DFT results

According to r2SCAN+U, monoclinic Li4NiFe3O8 (Cm) has a largest atomic moment of 3.71 μB, a magnetisation of 0.00 T and a lead of parallel spins over the best other order of -242 meV per magnetic atom.